DFT results

Task: estimate the PBEsol result for calcium bismuth titanium oxide (CaBi2TiO6) in R3, no. 146 (at 16 GPa).
Answer: electron effective mass m* 0.99 m_e

Task: estimate the PBEsol result for cobalt nickel oxide (CoNi5O8) in F-43m, no. 216 (-2% biaxial strain in the (111) plane) (remark: doubtful).
Answer: cell volume per atom 9.1 Å3/atom

Q: What does PBEsol give for zinc aluminum oxide (Zn3Al2O6) in R3m, no. 160?
A: The cell volume per atom is 10.5 Å3/atom.

Q: What does vdW-DF-C09 give for intermetallic Ti5Zr in Amm2, no. 38?
A: The electronic density of states near the Fermi level (within about 0.2 eV) is 1.215 states/eV per atom.

Task: estimate the PBEsol result for Au4SbSi3 in I4/mmm, no. 139.
Answer: electronic density of states near the Fermi level (within about 0.2 eV) 0.409 states/eV per atom

Task: estimate the HSE06 result for CdS2Sn4Te3 in I4/mmm, no. 139 (on the lattice of PbSn4S2Te3).
Answer: electronic density of states near the Fermi level (within about 0.2 eV) 0.183 states/eV per atom

Task: estimate the LDA result for Br4GePb in C2/m, no. 12.
Answer: B0 22 GPa

Task: estimate the r2SCAN+rVV10 result for intermetallic Fe4PtPd in F-43m, no. 216.
Answer: cell volume per atom 12.9 Å3/atom

Task: estimate the PBEsol result for magnesium palladium boride (Mg2Pd6B) in Fm-3m, no. 225 (+1.5% uniaxial strain along [110]).
Answer: cell volume per atom 14.3 Å3/atom

Q: What does PBEsol give for intermetallic Fe3Co2Pt6Ni in Amm2, no. 38 (at 1.5 GPa)?
A: The cell volume per atom is 13.1 Å3/atom.

Task: estimate the r2SCAN result for calcium gold aluminum germanide (CaAuAl4Ge2) in R-3m, no. 166.
Answer: cell volume per atom 20.2 Å3/atom

Q: What does optPBE-vdW give for scandium gold arsenide (ScAu4As2) in P42/mnm, no. 136?
A: The calculated energy gap is 0.00 eV.